Calculated properties

Within GGA-PBE, orthorhombic IrMn3Ba2 (Ama2) is found to have a formation enthalpy of 0.30 eV atom⁻¹.
Within PET-OMat-S (machine-learned potential), trigonal CoRhAsBi (P3m1) is found to have a formation enthalpy of -0.07 eV atom⁻¹.
Ca2LaCP (P4mm) was studied in WC, where its formation enthalpy equals -0.50 eV atom⁻¹.
hexagonal WN (P63mc) was studied in GGA-PBEsol, where its formation enthalpy equals -0.23 eV atom⁻¹. As measured, WN (phase not stated) has a formation enthalpy of -24 kJ/mol.
Within SevenNet-0 (machine-learned potential), TiReS3Se (P3m1) (remark: doubtful: it includes the strain energy of another functional's geometry) is found to have a formation enthalpy of -0.70 eV atom⁻¹.
Within PET-MAD-S 1.6 (machine-learned potential), PtZrSe4 (P-3m1) (remark: doubtful: it includes the strain energy of another functional's geometry) is found to have a formation enthalpy of -1.01 eV atom⁻¹.
rhombohedral Ga2InScO6 (R3) was studied in SevenNet-l3i5 (machine-learned potential), where its formation enthalpy equals -2.16 eV atom⁻¹.
monoclinic Nb2TaN3 (P2/m) was studied in AM05 (remark: doubtful: it includes the strain energy of another functional's geometry), where its formation enthalpy equals -1.07 eV atom⁻¹.
Ni6BC2 (P-62m) was studied in DFT-LDA, where its formation enthalpy equals 0.10 eV atom⁻¹.
cubic Ni2CoPd (F-43m) was studied in SevenNet-l3i5 (machine-learned potential), where its formation enthalpy equals 0.16 eV atom⁻¹.
Within GGA-PBE, trigonal ZnPb2S2Se (P3m1) is found to have a formation enthalpy of -0.48 eV atom⁻¹.
Within DFT-LDA, hexagonal AlTa8TiC6 (P-6m2) (remark: doubtful: it includes the strain energy of another functional's geometry) is found to have a formation enthalpy of -0.63 eV atom⁻¹.
BaMgFeH6 (F-43m) was studied in GGA-PBEsol, where its formation enthalpy equals -0.32 eV atom⁻¹.
InSb3Se2Te4 (Cm) was studied in PET-MAD-S 1.6 (machine-learned potential), where its formation enthalpy equals -0.27 eV atom⁻¹.
Within DFT-LDA, hexagonal PbBiAsI2 (P-6m2) (remark: doubtful: it includes the strain energy of another functional's geometry) is found to have a formation enthalpy of -0.18 eV atom⁻¹.
Within PET-OMat-S (machine-learned potential), monoclinic AlGaIn2N4 (Cm) is found to have a formation enthalpy of -0.41 eV atom⁻¹.
Within PET-OMat-S (machine-learned potential), 4H-GaN (P63mc) (started as P63mc) (remark: doubtful: it includes the strain energy of another functional's geometry) is found to have a formation enthalpy of -0.24 eV atom⁻¹.
rhombohedral ordered Mg0.5Zn0.5O (R-3m) was studied in MACE-MPA-0 (machine-learned potential), where its formation enthalpy equals -2.13 eV atom⁻¹.
monoclinic SnSi5C2Ge4 (Cm) was studied in DFT-LDA, where its formation enthalpy equals 0.25 eV atom⁻¹.
Within GGA-PBE, tetragonal HfZrGeSnO8 (I-4) is found to have a formation enthalpy of -2.54 eV atom⁻¹.
rhombohedral NbLiO3 (R3c) was studied in GGA-PBEsol (remark: doubtful: it includes the strain energy of another functional's geometry), where its formation enthalpy equals -2.65 eV atom⁻¹. In experiments on NbLiO3 (R3c), the formation enthalpy is -1338 kJ/mol, or -2.774 eV/atom.
Within r2SCAN+D3(BJ), tetragonal ScLi (P4/nmm) (P4/nmm order with 50% unlike pairs) is found to have a formation enthalpy of 0.17 eV atom⁻¹.
trigonal Al2BiLaO6 (P-3m1) was studied in GGA-PBE (remark: doubtful: it includes the strain energy of another functional's geometry), where its formation enthalpy equals -2.47 eV atom⁻¹.
monoclinic PdPtGeSi (Pm) was studied in PW91 (remark: doubtful: it includes the strain energy of another functional's geometry), where its formation enthalpy equals -0.50 eV atom⁻¹.
Within r²SCAN, monoclinic NiPt2CoGe4 (Pm) is found to have a formation enthalpy of -0.36 eV atom⁻¹.
trigonal InPN2 (P3m1) was studied in GGA-PBEsol, where its formation enthalpy equals 0.22 eV atom⁻¹.
cubic RbO4I (F-43m) was studied in RPBE, where its formation enthalpy equals -0.30 eV atom⁻¹.
hexagonal CrTi6C4Zr (P-6m2) was studied in GGA-PBE, where its formation enthalpy equals -0.57 eV atom⁻¹.
cubic TiVSi (F-43m) was studied in GGA-PBE, where its formation enthalpy equals 0.41 eV atom⁻¹.
normal spinel Al2MgO4 was studied in PW91, where its formation enthalpy equals -3.10 eV atom⁻¹. In the lab, it shows a formation enthalpy of -2306.2 kJ/mol (298 K).
monoclinic VNbHf2N4 (C2/m) was studied in SevenNet-l3i5 (machine-learned potential), where its formation enthalpy equals -1.38 eV atom⁻¹.
hexagonal Bi5Sn (P-62m) was studied in GGA-PBEsol, where its formation enthalpy equals 0.08 eV atom⁻¹.